Compound	Space group	Method	Remark	ΔE_f [eV per atom]	experiment
Mg4In3Ga	P4/mmm	DFT-HSE06	doubtful: it includes the strain energy of another functional's geometry	-0.11	-
ZrWSn2Se4S4	P-1, #2	DFT-HSE06	-	-0.63	-
La3LuS4	Cmmm, #65	DFT-HSE06	doubtful: it includes the strain energy of another functional's geometry	-2.26	-
Al5As3Sb2	R3m	DFT-HSE06	-	-0.45	-
WNiP	P-62m, #189	DFT-PBEsol	-	-0.46	-
CdSnPAs	R3m, #160	MACE-MPA-0 (machine-learned potential)	-	-0.11	-
WPtNi	I4mm, #107	RPA@r2SCAN	-	-0.11	-
ordered Cs0.2Na0.8H	C2/m, #12	DFT (LDA)	doubtful: it includes the strain energy of another functional's geometry	-0.24	-
Ti4Ni4In2SbP	I-4, #82	DFT (LDA)	doubtful: it includes the strain energy of another functional's geometry	-0.57	-
Hf3TaC4	P4/mmm, #123	PET-MAD-S 1.6 (machine-learned potential)	-	-1.04	-
Mo2GaC MAX phase	P6_3/mmc, #194	SevenNet-0 (machine-learned potential)	-	-0.22	-
Nb2Ag	I4/mcm	AM05	doubtful: it includes the strain energy of another functional's geometry	0.44	-
La3YO4F4	I4mm, #107	WC	doubtful: it includes the strain energy of another functional's geometry	-3.87	-
TaGaP	P4/nmm, #129	DFT-PBEsol	-	-0.52	-
SrMgPd2Zn2	P-3m1, #164	PET-OMat-S (machine-learned potential)	-	-0.55	-
Rb4BiAsSb4	Fmm2, #42	DFT-PBEsol	doubtful: it relaxed to a cell whose proportions differ from the given one's by over 8%	-0.31	-
Ti3N	R-3c	DFT-PBEsol	-	-1.07	-
Ge6Se2Te3S	C2, #5	DFT-PBEsol	-	-0.15	-
Pt6SnPb5	R32, #155	DFT-r2SCAN	-	-0.36	-
LiAgTa2O6	R3	DFT (LDA)	-	-2.66	-
Ba2AuCu	Amm2, #38	DFT-r2SCAN	-	-0.39	-
NaLiH6PtO6	P3, #143	r2SCAN+D3(BJ)	-	-1.23	-
NaHSe	P21/m	DFT-PBEsol	-	-0.58	NaHSe (II, R-3m): formation enthalpy = -27.8 kcal/mol
Sr4P2ClBr	P2/m	DFT-r2SCAN	-	-1.91	-
SnGeBi2Te5	R3m, #160	r2SCAN+rVV10	-	-0.20	-
Cd5SnS4Te2	P3m1, #156	DFT-HSE06	-	-0.53	-
scheelite-type YVO4	-	DFT-PBEsol	-	-3.10	-
LaLuSe3	Pnma, #62	BLYP	-	-1.99	-
Ga4SnAs2Se	I-42m, #121	DFT-PBEsol	-	-0.24	-
Rh3NiGa2	P-3m1, #164	DFT-HSE06	-	-0.79	-
La4SbAs3	Pm-3m	DFT (LDA)	-	-1.44	-
TaMoS3Te	P3m1, #156	rVV10	-	-0.84	-